{"formula": "α-titanium aluminum carbide 312", "case": "[11̄00]–[0001] shear strain: +3%", "xc": "TM", "average DOS within approximately ±0.4 eV of the Fermi level [states/eV per atom]": 0.317}
{"formula": "rhombohedral SbInPAs", "sg": "R3m", "case": "P = 1 GPa", "xc": "OFR2", "average DOS within approximately ±0.2 eV of the Fermi level [states/eV per atom]": 0.170, "average vF [10⁵ m/s]": 4.424}
{"formula": "monoclinic ordered TlRbTe₀.₅Se₀.₅", "sg": "C2/c", "xc": "DFT (r2SCAN)", "hole effective mass (harmonic mean over directions) [m_e]": 0.850}
{"formula": "tetragonal Mn₂Fe₃Ni₂", "sg": "I4mm", "case": "(110) in-plane biaxial strain of -3%", "xc": "DFT-PBEsol", "remark": "doubtful", "εzz (z normal to the (110) plane) [%]": 2.677}
{"formula": "cubic xenon", "sg": "Fm3̄m", "case": "P = 2 GPa", "xc": "TASK", "hole effective mass (harmonic mean over directions) [m_e]": 1.189}
{"formula": "rhombohedral Cu₃TaS₃Te", "sg": "R3m", "case": "uniaxially strained by -2% along [11̄00]", "xc": "rev-vdW-DF2", "hole effective mass (harmonic mean over directions) [m_e]": 0.629}
{"formula": "orthorhombic Y₅ScPt₃Pd₃", "sg": "Imm2", "xc": "hybrid DFT (HSE06)", "calculated band gap Eg [eV]": 0.00}
{"formula": "FeRhPd2", "sg": "P4/mmm", "case": "spins parallel", "xc": "DFT (r2SCAN)", "average DOS within approximately ±0.4 eV of the Fermi level [states/eV per atom]": 0.728, "spin polarisation near the Fermi level [%]": -20.13, "largest atomic spin magnetic moment [μ_B]": 3.424}
{"formula": "Ag2HgSiS2Te2", "sg": "Aem2", "xc": "DFT-PBEsol", "hole effective mass (harmonic mean over directions) [m_e]": 0.187, "median optical excitation energy [eV]": 3.564}
{"formula": "tetragonal Ru₂NiGeSi₂", "sg": "P4/mmm", "xc": "LAK", "average DOS within approximately ±0.2 eV of the Fermi level [states/eV per atom]": 0.298}
{"formula": "hexagonal Hf₃Ti₃CoSeS", "sg": "P6̄", "xc": "DFT (r2SCAN)", "elastic stiffness c33 [GPa]": 249.9, "elastic stiffness c44 [GPa]": 104.0, "νH": 0.263, "polycrystalline longitudinal sound velocity [km/s]": 5.260, "shear sound speed (polycrystalline) [km/s]": 2.984, "Debye temperature from elastic wave velocities [K]": 389.4}
{"formula": "monoclinic C₁₂H₁₂S₄", "sg": "P2₁/c", "case": "P = 8 GPa", "xc": "DFT (LDA)", "remark": "doubtful: the cell isn't fully relaxed", "hole effective mass (harmonic mean over directions) [m_e]": 0.459}